## SiO₂ with incorporated nitrogen on Si(001), Si dangling bond (backed by three Si, a centre of the Pb family) near the interface, at a depth of 1.0 Å in the Si from interface 1
TASK results
remark: one site in one model; one charge is only metastable; the same calculation in HSE06 failed its lab check
energy of the +1/0 charge transition level above the valence-band maximum of silicon: -0.37 eV